Simulation summary

A Cl atom (bonded to Ta of the surface; one of 2 alike) of reacted GeCl4 (split into Cl2Ge (on Ta) and 2 × Cl (on Ta)) on bare, distorted (100) surface of cubic TaN (coverage 0.65 per nm²) was studied in r2SCAN ΔSCF on r2SCAN+rVV10 geometries (remark: not checked against measurements; the thin slab distorts; the surface is metastable, as it has a lower form; the slab is probably too thin, so it may be 0.4 eV off; other products may be lower), where its ΔBE(Cl 2p3/2) vs. Cl bonded to Ge in GeCl4(g) (adsorbate-free surface work function Φ added) equals -4.88 eV, its Cl 2p3/2 BE shift, initial-state part (adsorbate-free surface WF added, reference: Cl bonded to Ge in gas-phase GeCl4) equals -2.55 eV and its electronic relaxation part of the work-function-corrected chlorine 2p3/2 XPS shift vs. Cl attached to Ge in GeCl4 vapour (Φ of the adsorbate-free surface added) equals -2.33 eV.
Within r²SCAN, the Sc–Ti complex (Sc_{Al}–Ti_{Al}) in AlN (aluminium nitride) (charge +1, atom: N with 1 Ti at 1.90 Å, 2 Al at 1.90 Å and 1 Sc at 2.08 Å, 1.9 Å from the defect) is found to have a ground-state partial charge on nitrogen from Bader analysis of -1.98 e and a N Bader charge variation ΔQ with respect to the perfect lattice of 0.42 e.
Within r2SCAN+rVV10//rev-vdW-DF2, SiHCl2 adsorbed on Si-terminated Mo3Si(110) precovered with 7.4 Br per nm² (1.35 nm² cell) (remark: the same calculation in rev-vdW-DF2 missed its lab check on clean surfaces; an adsorbed state may be short-lived) is found to have a formation energy w.r.t. HCl(g) + SiH4(g) + H2(g) of -0.86 eV and an adsorption energy relative to that on the clean surface (positive = destabilized) of 2.04 eV.
the aqueous conversion of [Co(C3H4N2)(OH)(H2O)4]²⁺ (octahedral, singlet, ligand bound by 1 ring N, protonated at ring N) to [Co(C3H3N2)(H2O)5]²⁺ (octahedral, quintet, ligand bound by 1 ring N) (balanced by liquid water; ligand, in any protonation state: imidazole) was studied in ωB97M-V/SMD//B3LYP-D4 with no outer waters (remark: not checked against measurements), where its Gibbs energy change under standard-state conditions at 25 °C equals -27.8 kJ mol⁻¹.
AlBr2(CH3CH(CH2)CH3) adsorbed on Al-terminated D0₂₃-ZrAl3(110) was studied in rev-vdW-DF2 (remark: this method missed its lab check), where its adsorption energy, with more negative values meaning stronger binding equals -2.19 eV and its energy of formation from Al(s), HBr(g), CH4(g) and H2(g) equals -1.79 eV.
An ordered monolayer of the silanetriol C18H40O3Si (O-H* + R-Si(OH)3 → O-Si(OH)2R* + H2O, R = octadecyl) on hydroxylated rutile SnO2(110), with 4.7 terminal OH and 4.7 bridging OH per nm² was studied in BEEF-vdW on rev-vdW-DF2 geometries (remark: this kind of calculation missed its lab check; sensitive to the slab's thickness; the silanes aren't cross-linked), where its more stable of the coverages 3.11 and 4.66 by energy per molecule equals 3.11 molecules/nm².
a HfSSe (S-Hf-Se from the bottom) on GaSe bilayer in AbbA BaC stacking (sites lettered from the bottom, anions in capitals, strained to a common lattice) was studied in rev-vdW-DF2 with spin-orbit coupling (remark: not checked against measurements), where its valence-band maximum (VBM) at Γ vs. vacuum above the slab equals -5.911 eV, its fraction of the VBM state localized on layer 1 from the bottom equals 2 %, its fraction of the VBM state localized on layer 2 from the bottom equals 98 %, its CBM energy at the M point referenced to the top-surface vacuum level equals -5.187 eV, its proportion of the conduction-band-edge state localised in layer 1 from the bottom equals 1 % and its proportion of the conduction-band-edge state localised in layer 2 from the bottom equals 99 %.
interstitial H in the near-interface region of the HfO2/GaAs(110) system (5.4 Å into the amorphous HfO2 from interface 1, the upper (110) face of GaAs against HfO2, bonded to 1 O at charge +1, bonded to 2 Hf at charge -1) was studied in HSE (remark: one site in one model; one charge is only metastable; the H stays a proton, with its electrons on the stack's own atoms; this method missed its lab check), where its (0/-1) charge transition level above the VBM of amorphous HfO2 equals 2.08 eV and its trap depth below the conduction band of amorphous HfO2, 0/-1 transition equals 3.47 eV.
polar orthorhombic (Pca21) Hf0.5Zr0.5O2 with Mg on 6.25% of the cation sites and Ta on 12.5% of the cation sites (stress-free, one quasi-random Hf13Zr13Ta4Mg2O64 cell, uniform polarization reversal with oxygen crossing the cation planes, through Pbcm) was studied in r²SCAN (remark: not checked against measurements), where its transition-state energy for polarization switching, relative to the initial polar state equals 165.1 meV per formula unit, its relative energy of the reversed state (initial state = 0, dopants not redistributed) equals 3.9 meV per formula unit and its Ps = ΔP/2 along the c axis equals 71.3 μC/cm2.
Within r2SCAN+rVV10, a gain peak (mostly the antisymmetric deformation of CH3 bonded to O) in the infrared difference spectrum (after less before, reacting groups only, field normal to the surface, 20 cm-1 line width) of the step Si-H* + SiPh(OMe)3 → Si-SiPh(OMe)2* + MeOH on H-terminated Si(100)-(2×1) (one H per dimer atom) (1.2 nm² cell) (remark: not checked against measurements; the product may have lower forms) is found to have an IR intensity gained per cell (single-line equivalent at equal height) of 4.5 km/mol.
Within r2SCAN on r2SCAN+rVV10 geometries, an O atom (bonded to C and Ti, and to Ir of the surface; one of 3 alike) of intact adsorbed Ti(OiPr)4 on adsorbate-free Ir (111) facet (coverage 0.63 per nm²) is found to have a Bader effective charge of oxygen in the ground state of -1.11 e, a q_Bader(O) with the core hole (hole charge included) of -0.72 e and a Bader electrons gained by the adsorbate upon core-hole creation (overestimates the charge transfer) of 0.59.
Within RPBE//rev-vdW-DF2, the reaction Si2H6* → 2 SiH3* on Ni/Si-terminated NiSi(111) precovered with 1.9 (Cp) per nm² (1.54 nm² cell) (remark: only an estimate, as no saddle converged; the reactant is unbound in this method, so this means little) is found to have an activation energy from the adsorbed reactant of 0.64 eV.
Within DD-RSH-CAM, a Si-on-O substitution in alpha-aluminum(III) oxide in R-3c (remark: the host's gap may be too wide) is found to have a (+/3+) charge transition level above the VBM of 6.14 eV and a (+/3+) charge transition level below the CBM of 3.85 eV.
Within ωB97M-V/SMD//B3LYP-D4 with no outer waters, [Co(C2H4NO2)(OH)(H2O)3]+ in water (octahedral, singlet, ligand bound by 1 amine N and 1 carboxyl O; ligand, in any protonation state: glycinate) is found to have a Wiberg bond order of the Co–O(carboxyl) bond of 0.43, a Wiberg bond index between Co and the amine N of the ligand of 0.49, a Wiberg bond index (WBI) between Co and the hydroxo ligand of 0.58, a minimum Co–water Wiberg bond order of 0.23 and a highest Wiberg bond index (WBI) between Co and a coordinated water molecule of 0.27.
Within RPBE on r2SCAN+rVV10 geometries, a shorted parallel-plate capacitor made of (0001)-oriented WZ Al0.67Sc0.33N and (111)-oriented, titanium-terminated TiN electrodes (8 cation planes thick, ordered alloy with zigzag chains of the rarer cation, rock-salt TiN strained to fit the film, abrupt single-domain model, with Sc in place of all the outermost cations at its top interface, at the bottom electrode) (remark: the same calculation in r2SCAN+rVV10 missed its lab check; the electrode is strained by up to 5.6%; carriers spilled into the film in r2SCAN+rVV10, so barriers and fields reflect a pinned band edge, not the interface; includes any change in the interface's bonding) is found to have a ferroelectric modulation of the electron barrier height (polarisation away from minus towards the electrode) of -1.25 eV.
a single Fe adatom on monolayer WS2 was studied in GGA-PBEsol (remark: the same calculation in r2SCAN+rVV10 missed its lab check on metal adatoms), where its adsorption energy relative to the free atom (negative = bound) equals -2.569 eV.